* TaS<sub>2</sub>, ultrathin sheet: GGA-PBEsol work function φ 5.95 eV
* Na2ZnGeO4 in C2/m: GGA-PBE (remark: doubtful) hole effective mass (harmonic mean over directions) 1.894 m_0
* NaLiTaNbO<sub>6</sub> in C2: HSE06@PBE calculated E<sub>gap</sub> 5.94 eV
* Bi<sub>2</sub>TaSbO<sub>8</sub> in Cm: GGA-PBE formation energy per atom -1.69 eV/atom
* Cs<sub>2</sub>Pb<sub>2</sub>Cl<sub>5</sub>F in Amm2: GGA-PBE average distance from Cl to its 2 nearest neighbors 2.908 Å
* ordered GaSe<sub>0.875</sub>S<sub>0.125</sub> in P1, neutral gallium-site vacancy (VGa) (site 3 of 8), cell size N<sub>atoms</sub> = 32: PBE+D3(BJ) mean radial displacement of the defect's first coordination shell (positive outward) -0.262 Å, largest atomic shift in the host crystal 1.260 Å
* rutile HfO<sub>2</sub>: PBE0@PBE calculated E<sub>gap</sub> 6.59 eV [observed: HfO2 (phase not stated): band gap = 5.9 eV]
* SiO2 in P6322, neutral Si vacancy, 36-atom cell, O-rich: GGA-PBE E<sub>f</sub> 7.73 eV